- NbInS2, (11-20) film, about 8 Å thick: HSE06 work function 4.1 eV
- orthorhombic TiCoAl4 (Amm2), (010) face, 9.8 Å thick: r²SCAN work function 4.2 eV
- Sr2Ag2Ge (C2/c), (010) surface, 11.9 Å film: SOGGA work function 2.9 eV
- Pd7In, (100) film, about 8 Å thick, with Mg for the outermost In: r²SCAN work function 4.8 eV
- tetragonal TiRu2Pt2Al3 (P4mm), (110) face, 8.7 Å thick: PBEsol work function 4.7 eV
- cubic VWMoRu (F-43m), (110) face, 10.8 Å thick: r²SCAN work function 4.8 eV
- tetragonal CaAg3In (I4mm), (100) face, 8.2 Å thick: r²SCAN+SOC work function 3.7 eV
- Sc7Rh2Se2, (010) surface slab, about 14 Å thick, orientation given in the ordered crystal's axes, with cobalt in place of the outermost rhodium: HSE06 (remark: doubtful) work function 3.9 eV
- tetragonal Pd2Al (I4/mmm), (001) face, 14.8 Å thick: HSE06 work function 4.8 eV
- Se, (001) film, about 11 Å thick: LDA work function 5.1 eV
- tetragonal CaCo2Si2N (I4/mmm), (100) face, 7.4 Å thick: r²SCAN work function 4.3 eV
- LaPdZnGe2 (I-4m2), (100) surface, 4.2 Å film: HSE06 work function 4.0 eV
- InBiO2, (10-10) surface slab, thickness ≈ 9 Å, indices referred to the ordered cell: v2-sregTM work function 4.2 eV
- tetragonal Al2GeSe (I-42d), (110) face, 6.1 Å thick: SOGGA (remark: doubtful) work function 4.9 eV
- Mg2Rh (I4/mmm), (110) surface, 6.7 Å film: r²SCAN+rVV10 (remark: doubtful) work function 4.1 eV
- Fe2RhAu (I4/mmm), (100) surface, 7.6 Å film: PBEsol work function 4.9 eV